ThVN3 in P1 by DFT (r2SCAN) -> V–N nearest-neighbor distance 1.79 Å, Th–N nearest-neighbor distance 2.34 Å
trigonal Ca2LaSe3 in #164 by r²SCAN+rVV10 -> Ca–Se nearest-neighbor distance 2.95 Å, La–Se nearest-neighbor distance 3.05 Å
hexagonal YAu4Bi in #191 by DFT (r2SCAN) -> Au–Au nearest-neighbor distance 2.78 Å, Y–Au nearest-neighbor distance 3.16 Å, Y–Bi nearest-neighbor distance 3.21 Å
trigonal YbGeTe3 in #162 by r²SCAN+rVV10 -> Ge–Ge nearest-neighbor distance 2.42 Å, Ge–Te nearest-neighbor distance 2.60 Å, Yb–Te nearest-neighbor distance 3.09 Å